Calculated properties

diamond-cubic Ge (Fd-3m), As on Ge's site next to interstitial H, at the measured lattice, charge 0, C3v symmetry
functional: DFT-PBEsol
remark: the cell may be too small
bond length r(H–Ge) at the defect centre (64-site cell, one-point Brillouin-zone sampling): 1.633 Å